DFT results

KSiTe2 (space group I-42m) was studied in r2SCAN+rVV10, where its density equals 3.23 g/cm³ and its cohesive energy of the solid equals 3.23 eV per atom. Bi2ClLuO4 (space group P4/mmm, #123) was studied in r2SCAN+U, where its density equals 8.76 g/cm³ and its formation energy ΔE_cp relative to the most competing phases equals -56 meV/atom.